[PBEsol] CdS-on-Ga3InAs4 stack (Ga3InAs4 strain +0%, anion-first sequence): magnitude of the barrier-layer strain ε_b = 0.983 %
[PBEsol] AlP on Si3Ge at +1% strain, cation first: magnitude of the barrier-layer strain ε_b = 1.45 %
[PBEsol] cation-first GaP/Si7Ge at +2.49% strain with Al–Si pairs: magnitude of the barrier-layer strain ε_b = 2.98 %
[PBEsol] GaInPAs on Ga3InAs4 at +0% strain, cation first: magnitude of the barrier-layer strain ε_b = 0.0173 %
[PBEsol] Al3GaP4 on GaP at +1.9% strain, anion first: magnitude of the barrier-layer strain ε_b = 1.45 %
[PBEsol] Al4PAs3 on SiGe3 at +0% strain, cation first: magnitude of the barrier-layer strain ε_b = 0.160 %
[PBEsol] GaIn3P2As2 on Ga3InAs4 at +0.8% strain, cation first: magnitude of the barrier-layer strain ε_b = 1.04 %
[PBEsol] MgZnCd2Se4 on InAs at +0.9% strain, cation first: magnitude of the barrier-layer strain ε_b = 3.51 %
[PBEsol] Ga2In2AsSb3-on-InAs stack (InAs strain −0.5%, cation-first sequence): magnitude of the barrier-layer strain ε_b = 2.39 %
[PBEsol] InP-on-GaInAs2 stack (GaInAs2 strain +2%, cation-first sequence): magnitude of the barrier-layer strain ε_b = 1.92 %
[PBEsol] GaInP2-on-Ga2PAs stack (Ga2PAs strain +0.9%, cation-first sequence): magnitude of the barrier-layer strain ε_b = 1.04 %
[PBEsol] InP-on-InAs stack (InAs strain −1%, anion-first sequence): magnitude of the barrier-layer strain ε_b = 2.52 %